First-principles data

crystal  space group  case  functional  calculated electronic band gap [eV]
Ca3Ga  Fm-3m  at p = 6 GPa  BLYP  0.0